Calculated properties

We ran r2SCAN+rVV10 on rhombohedral Cl6K3Np (R-3, rhombohedral) and found that its ΔHf is -2.35 eV per atom. When monoclinic FeNa4O6Pt (C2, monoclinic) is calculated with r2SCAN+U, the ΔHf is -1.52 eV per atom. When monoclinic Ca2CuIrO6 (C2/m, monoclinic) is calculated with DFT-r2SCAN, the ΔHf is -1.80 eV per atom. When hexagonal B2Mn3Sc (P6/mmm, hexagonal) is calculated with DFT-r2SCAN, the ΔHf is -0.36 eV per atom. We ran DFT-r2SCAN on tetragonal Be2PdZr2 (P4/mbm, tetragonal) and found that its ΔHf is -0.42 eV per atom. When Nb5Ir (Cmmm) is calculated with DFT-r2SCAN, the ΔHf is -0.30 eV per atom. When trigonal NiO8P2Th (P-3m1, trigonal) is calculated with r2SCAN+U, the ΔHf is -2.78 eV per atom. We ran r2SCAN+rVV10 on Tl3Y2AcSe6 (C2/m) and found that its ΔHf is -1.61 eV per atom. When orthorhombic Mg3Pt4Ti (Pmma, orthorhombic) is calculated with DFT-r2SCAN, the ΔHf is -0.94 eV per atom. When CsLiNp2Se4 (Cmcm) is calculated with r2SCAN+rVV10, the ΔHf is -1.76 eV per atom. We ran DFT-r2SCAN on tetragonal Co3Ga4Ni (P4/mmm, tetragonal) and found that its ΔHf is -0.23 eV per atom. When Mg2Ru5B4 (Pbam) is calculated with DFT-r2SCAN, the ΔHf is -0.39 eV per atom. We ran r2SCAN+rVV10 on monoclinic K3PaSe6Tl2 (C2/m, monoclinic) and found that its ΔHf is -1.15 eV per atom. When AgCuGa2Se4 (I-4) is calculated with DFT-r2SCAN, the ΔHf is -0.55 eV per atom. When Sr2Ag16In (R3m) is calculated with DFT-r2SCAN, the ΔHf is -0.12 eV per atom. When orthorhombic GeNi2Pt5 (Pbam, orthorhombic) is calculated with DFT-r2SCAN, the ΔHf is -0.21 eV per atom.